Calculated properties

CsBaSbBr6 [P312] / r²SCAN (remark: doubtful) / directionally averaged hole effective mass (harmonic mean) 3.366 mₑ
CaZn3Te4 [Pm] / PBEsol+U (remark: doubtful) / directionally averaged hole effective mass (harmonic mean) 0.354 mₑ
MgZnSeTe [Cc] / r²SCAN+D3(BJ)+SOC / directionally averaged hole effective mass (harmonic mean) 0.393 mₑ / mixing energy relative to Zn2SeTe and Mg2SeTe in the I-42d structure 12.59 meV/atom
LiY2C3O9F [P-6m2] / GGA-PBEsol / directionally averaged hole effective mass (harmonic mean) 1.675 mₑ / VRH shear modulus G 45.61 GPa / E_Hill 120.9 GPa / elastic stiffness c11 222.1 GPa / elastic stiffness c12 105.3 GPa / elastic stiffness c13 45.36 GPa